compound & symmetry & case & functional & remark & result \\
\hline
TiSi2 & Fddd & K on Ti's site & DFT-r2SCAN & - & net Bader charge of potassium 0.54 e; atomic magnetic moment of potassium 0 Bohr magnetons; V_rel 22.7 Å^3; closest K-Si contact 2.70 Å; closest K-Ti contact 3.12 Å \\
VN & P-6m2, No. 187 & vacancy-mediated migration of K, substituting for V, as a complex with a vacant V site & DFT-r2SCAN & a structure wasn't relaxed in its final electronic state & net atomic charge of K from Bader analysis, lowest-energy state 0.62 e; μ(K) in the lowest-energy state 0.1 Bohr magnetons; ΔV_rel (ground state) 10.3 Å^3; minimum K-N distance in the ground state 2.21 Å; minimum K-V distance in the ground state 2.82 Å \\